Calculated properties

bare monoclinic ZrO2(-111), C atom (bonded to O and 2 C, and to O of the surface) of intact adsorbed acetone, coverage 0.75 per nm² by r2SCAN on r2SCAN+rVV10 geometries (remark: a bond of the surface opens) -> ground-state Bader charge of C 1.05 e, Q_Bader of C (final state, incl. core-hole charge) -0.06 e, Bader electrons gained by the adsorbate upon core-hole creation (overestimates the charge transfer) 0.65